ScGe3Te6 (P312)
functional: r²SCAN
shear modulus: 12 GPa
Young's modulus: 29 GPa

LiIn4AlS8 (F-43m)
functional: r²SCAN
shear modulus: 27 GPa
Young's modulus: 72 GPa